Sr2GaSe4 (space group P2_1/c)
functional: HSE06
computed band gap: 1.70 eV

RhAgCu5Al (space group Pmm2)
functional: SevenNet-l3i5 (machine-learned potential)
cell volume per atom: 13.3 Å³ per atom

Mn2CuIn (space group F-43m)
functional: SevenNet-l3i5 (machine-learned potential)
Hill shear modulus: 24.32 GPa
aggregate Young's modulus Y (VRH): 63.99 GPa
C11: 62.49 GPa
C12: 55.52 GPa
C44: 65.29 GPa
polycrystalline Poisson's ratio ν (Hill average): 0.316

Ni4Ga3Ge (space group R3)
functional: PBEsol
density of states within about 0.2 eV of the Fermi energy: 0.250 states/eV per atom